Computed values

Formula  Case  Functional  Remark  (+1/0) charge transition level above the VBM of 4H-SiC [eV]
Si dangling bond (backed by three C) with P in place of the Si near the interface of SiO2 on the polar faces of 4H-SiC (model 3)  0.7 Å into the 4H-SiC from interface 1, the Si face, (0001), of 4H-SiC against SiO2  DFT-HSE06  one site in one model; this method missed its lab check  0.70